Calculated properties

We ran r²SCAN+rVV10 on orthorhombic NbCoTe2 (Cmce, no. 64) and found that its spin polarization P of the electric current (P < 0 for minority spin) is 0.0 %, its rms electron velocity at the Fermi level is 2.01 10⁵ m/s, its lowest plasma frequency ωp along any direction is 0.72 eV, its ρλ product is 42.2 10⁻¹⁶ Ω m², its ρ × λ (best axis) is 29.0 10⁻¹⁶ Ω m² and its ρλ figure of merit along the least favorable axis is 157.5 10⁻¹⁶ Ω m².
When W3NiP2 (P21/m) is calculated with r2SCAN, the spin polarization P of the electric current (P < 0 for minority spin) is 0.0 %, the lowest plasma frequency ωp along any direction is 2.16 eV, the maximum plasma frequency over all directions is 3.88 eV, the ρλ product is 15.6 10⁻¹⁶ Ω m², the ρ × λ (best axis) is 10.8 10⁻¹⁶ Ω m² and the ρλ figure of merit along the least favorable axis is 30.5 10⁻¹⁶ Ω m².